Computed values

A pair made of substitutional magnesium on the hafnium site and substitutional zirconium on the hafnium site in monoclinic HfO<sub>2</sub> (charge -1, spin 1/2, about C1 symmetry) was studied in HSE06 (remark: this charge is never the stable one), where its total hafnium spin population equals -0.03 electrons, its total magnesium spin population equals 0.00 electrons, its total oxygen spin population equals 1.03 electrons and its total zirconium spin population equals 0.00 electrons.
An O atom (bonded to 2 In and 1 Ga at 1.84 to 2.16 Å) in amorphous InGaZnO_x (In/Ga/Zn molar ratio 2/3/1) (defect-free, quenched sample 8) was studied in r²SCAN (remark: such values missed their lab check; a learned potential made the glass), where its nuclear quadrupole coupling constant C_Q of ¹⁷O equals 4.56 MHz and its asymmetry parameter η of the electric field gradient tensor equals 0.14.